Computed values

| formula | space group | system | method | remark | bulk modulus [GPa] |
|---|---|---|---|---|---|
| Pb₂HfNbO₆ | I4mm | - | MACE-MPA-0 (machine-learned potential) | - | 111 |
| Pd3HgC | Pm-3m | - | GGA-PBE | - | 165 |
| KLaSn₂O₆ | P4/mmm | - | GGA-PBEsol | doubtful | 157 |
| Ga₃As₂Sb | Imm2 | - | GGA-PBEsol | - | 61 |
| ordered MoSe₀.₂₅Te₁.₇₅ | P3m1 | - | DFT-LDA | - | 45 |
| RuGe | Pm3̄m | in the unit cell of RuSi | RPBE | - | 335 |
| Sr6SnGeO2 | Imm2 | - | MACE-MPA-0 (machine-learned potential) | - | 47 |
| ReMoO₆ | P4/mmm | - | DFT-LDA | - | 255 |
| CuAu-I Ga₀.₅Al₀.₅As | - | - | MACE-MPA-0 (machine-learned potential) | - | 74 |
| InS | Fm3̄m | - | PBE+D3 | - | 61 |
| PdCo₅ | P6̄m2 | - | SevenNet-l3i5 (machine-learned potential) | - | 209 |
| ordered VGe₀.₅Si₁.₅ | C2 | - | PET-OMat-S (machine-learned potential) | - | 163 |